We ran LDA on r2SCAN+rVV10 geometries on an isolated slab with 6 metal-atom layers built from bulk P21/c Hf0.5Zr0.5O2 in the (-111) orientation (Hf and Zr in alternate planes, bare, doped with 2 Dy for Hf and 1 O vacancy per 44 Å² cell, dopants in the outermost cation layer) (remark: the same calculation in r2SCAN+rVV10 missed its lab check) and found that its segregation energy of Dy from the film's middle, negative if favorable is -1.052 eV per Dy.